Simulation summary

Q: What does PBEsol give for B2 NiAl (space group Pm-3m)?
A: The mean density of states in a window of roughly ±0.2 eV centred on EF is 0.409 states/eV per atom, the avg. Fermi velocity vF is 7.209 10⁵ m/s, the Drude plasma energy ħω_p averaged over directions is 7.277 eV and the ρ0λ averaged over transport directions is 7.194 10⁻¹⁶ Ω m².

Q: What does PBE give for tetragonal AuNi3PtZn3 (space group P-4m2, No. 115) (+1.6% (100) biaxial strain) (remark: doubtful: the average over energy may be far from the value at the Fermi level itself, and can even change the other way)?
A: The mean density of states in a window of roughly ±0.2 eV centred on EF is 0.676 states/eV per atom.

Q: What does PBE+SOC give for tetragonal C2MoV (space group P4/mmm, No. 123)?
A: The mean density of states in a window of roughly ±0.2 eV centred on EF is 0.576 states/eV per atom and the avg. Fermi velocity vF is 5.195 10⁵ m/s.

Q: What does TPSS give for tetragonal InSnTe2 (space group P4/mmm, No. 123) (+1% (001) biaxial strain)?
A: The mean density of states in a window of roughly ±0.2 eV centred on EF is 0.417 states/eV per atom, the avg. Fermi velocity vF is 5.945 10⁵ m/s, the energy relative to the unstrained structure is 0.922 meV per atom and the average of the two in-plane principal stresses (tension taken as positive) is 0.895 GPa.

Q: What does PBE give for fluorite-type CoSi2?
A: The mean density of states in a window of roughly ±0.2 eV centred on EF is 0.354 states/eV per atom and the avg. Fermi velocity vF is 7.314 10⁵ m/s.

Task: estimate the PBEsol result for antiperovskite AlCSc3 (remark: doubtful).
Answer: mean density of states in a window of roughly ±0.2 eV centred on EF 0.217 states/eV per atom

Task: estimate the rSCAN result for CuAlO2 (space group P4mm).
Answer: mean density of states in a window of roughly ±0.2 eV centred on EF 0.216 states/eV per atom and avg. Fermi velocity vF 1.747 10⁵ m/s

Task: estimate the r2SCAN+D3(BJ) result for NbMoS3Se (space group P3m1) (at 0.5 GPa).
Answer: mean density of states in a window of roughly ±0.2 eV centred on EF 0.436 states/eV per atom

Task: estimate the PBE+D3(BJ) result for tetragonal Bi2Te (space group P4/nmm, No. 129) (lattice parameters set to Sb2Te values).
Answer: mean density of states in a window of roughly ±0.2 eV centred on EF 0.593 states/eV per atom

Q: What does RPBE give for a sheet of SSe3Sn2 (lattice parameters set to Mo2SSe3 values) (remark: doubtful)?
A: The mean density of states in a window of roughly ±0.2 eV centred on EF is 0.336 states/eV per atom.

Q: What does LDA give for trigonal CuMg2O3 (space group P-3m1, No. 164)?
A: The mean density of states in a window of roughly ±0.2 eV centred on EF is 0.654 states/eV per atom, the spin polarization around the Fermi energy is -99.72 % and the largest single-site spin moment (m_max) is 0.578 Bohr magnetons.

Q: What does RPBE give for tetragonal Al3Li (space group I4/mmm, No. 139)?
A: The mean density of states in a window of roughly ±0.2 eV centred on EF is 0.348 states/eV per atom and the avg. Fermi velocity vF is 10.65 10⁵ m/s.

Q: What does LDA give for trigonal GePtSb2Te5 (space group P3m1, No. 156) (+1.5% biaxial strain in (0001), no Poisson relaxation)?
A: The mean density of states in a window of roughly ±0.2 eV centred on EF is 0.702 states/eV per atom.

Task: estimate the PBEsol result for orthorhombic Nb2Si4TiV (space group Pmm2, No. 25) (uniaxial strain ∥ [100]: +1.2%).
Answer: mean density of states in a window of roughly ±0.2 eV centred on EF 0.508 states/eV per atom, energy relative to the unstrained structure 0.560 meV per atom and σ_uniaxial (tensile > 0) 0.696 GPa

Task: estimate the PBEsol result for cubic GaGeV6 (space group Pm-3, No. 200) (+1% (001) biaxial strain).
Answer: mean density of states in a window of roughly ±0.2 eV centred on EF 1.611 states/eV per atom, largest single-site spin moment (m_max) 0.000 Bohr magnetons, energy relative to the unstrained structure 1.067 meV per atom and average of the two in-plane principal stresses (tension taken as positive) 1.619 GPa

Task: estimate the PBEsol+SOC result for LuOs2Si2 (space group I4/mmm).
Answer: mean density of states in a window of roughly ±0.2 eV centred on EF 0.579 states/eV per atom

Q: What does LDA give for tetragonal CGeSi2 (space group P-4m2, No. 115) (uniaxial strain ∥ [110]: -1.6%)?
A: The mean density of states in a window of roughly ±0.2 eV centred on EF is 0.222 states/eV per atom, the avg. Fermi velocity vF is 5.362 10⁵ m/s, the energy relative to the unstrained structure is 1.756 meV per atom and the σ_uniaxial (tensile > 0) is -2.342 GPa.

Q: What does PW91 give for tetragonal N3V2Zr (space group I4/mmm, No. 139)?
A: The mean density of states in a window of roughly ±0.2 eV centred on EF is 0.663 states/eV per atom.

Task: estimate the PBEsol result for trigonal Al6CoPt3 (space group P3m1, No. 156) (+1.6% (0001) biaxial strain).
Answer: mean density of states in a window of roughly ±0.2 eV centred on EF 0.337 states/eV per atom, energy relative to the unstrained structure 7.043 meV per atom and average of the two in-plane principal stresses (tension taken as positive) 4.447 GPa

Task: estimate the revPBE result for rhombohedral AuMn2NiPb2 (space group R3m, No. 160).
Answer: mean density of states in a window of roughly ±0.2 eV centred on EF 0.480 states/eV per atom, spin polarization around the Fermi energy -3.92 % and largest single-site spin moment (m_max) 3.886 Bohr magnetons

Q: What does GFN1-xTB (tight binding) give for MoNbSe4 (space group P-6m2) (at 4 GPa)?
A: The mean density of states in a window of roughly ±0.2 eV centred on EF is 0.778 states/eV per atom.

Task: estimate the PBEsol result for cubic GeTa (space group F-43m, No. 216).
Answer: mean density of states in a window of roughly ±0.2 eV centred on EF 0.813 states/eV per atom, avg. Fermi velocity vF 3.888 10⁵ m/s, elastic stiffness constant C11 103.9 GPa, elastic stiffness constant C12 93.56 GPa and elastic stiffness constant C44 -15.52 GPa

Q: What does rev-vdW-DF2 give for trigonal AsB2N (space group P3m1, No. 156)?
A: The mean density of states in a window of roughly ±0.2 eV centred on EF is 0.167 states/eV per atom.

Q: What does PW91 give for orthorhombic CPb7 (space group Amm2, No. 38)?
A: The mean density of states in a window of roughly ±0.2 eV centred on EF is 0.441 states/eV per atom.